compound; space group; method; result
SrAg2O4; P42/mmc; r2SCAN; K0 57 GPa
Ir₂La₂O₇; Pnnm; r2SCAN; "ρ_calc 8.81 g/cm^3; formation energy ΔEcp relative to the most competing phases 106 meV/atom; atomisation energy per atom 5.94 eV atom⁻¹"